At the PET-MAD-S 1.6 (machine-learned potential) level, In3 Mg1 Pt4 Zn4 (Pmm2, no. 25) (remark: doubtful: the cell and its end members may not have kept one structure) shows a formation energy referenced to the Imma phases of MgPtZn and InPtZn of -15.12 meV atom⁻¹.